Calculated properties

formula & symmetry & functional & result \\
\hline
C$_{12}$H$_{8}$MnN$_{10}$ & P-1 & r²SCAN+rVV10 & nearest-neighbour bond length d(C–H) 1.08 Å; nearest-neighbour bond length d(C–N) 1.17 Å; nearest-neighbour bond length d(Mn–N) 2.19 Å \\
Co$_{6}$OF$_{11}$ & Amm2 & r²SCAN+U & bandgap pressure coefficient α$_{P}$ -30.9 meV/GPa; calculated V(dE_g/dV) 3.61 eV; log-log slope of magnetic moment versus volume 0.11; bulk modulus of elasticity 117 GPa \\
Hg$_{2}$P$_{2}$Se$_{6}$ & C2/c & r²SCAN+rVV10 & elastic tensor component C$_{11}$ 60.6 GPa; elastic tensor component C$_{12}$ 23.6 GPa; elastic tensor component C$_{13}$ 7.4 GPa; elastic tensor component C$_{22}$ 81.2 GPa; elastic tensor component C$_{23}$ 8.0 GPa; elastic tensor component C$_{33}$ 33.9 GPa \\
C$_{13}$H$_{14}$Cl$_{2}$SiZr & P-1 & r²SCAN+rVV10 & cell volume per atom 11 Å³/atom \\
ZrPd$_{2}$Cu & Pmmn & r2SCAN & zz component of the Zr electric-field-gradient tensor in its principal axis system 4.38 ×10²¹ V/m²; EFG asymmetry parameter η at the Zr site 0.02; magnitude of e²qQ/h at the Zr site 18.6 MHz; highest Zr NQR frequency 5.59 MHz; zz component of the Pd electric-field-gradient tensor in its principal axis system -2.97 ×10²¹ V/m²; EFG asymmetry parameter η at the Pd site 0.56 \\
TiNiRhCu & Pmmm & r2SCAN & Cu 3d orbital occupancy per atom 9.7; Cu 3d-band center vs. E$_{F}$ (occupied states) -3.66 eV \\
Sr$_{3}$MgIn$_{2}$ & P4/mmm & r2SCAN & ε$_{2}$ at 0.5 eV excluding the intraband (Drude) term 48; ε$_{2}$ at 0.75 eV excluding the intraband (Drude) term 34; ε$_{2}$ at 1 eV excluding the intraband (Drude) term 18; ε$_{2}$ at 1.25 eV excluding the intraband (Drude) term 15; ε$_{2}$ at 1.5 eV excluding the intraband (Drude) term 15; ε$_{2}$ at 2 eV excluding the intraband (Drude) term 11 \\
LaPuO$_{2}$Br$_{2}$ & P4mm & r²SCAN+rVV10 & effective mass of electrons 5.50 m_e \\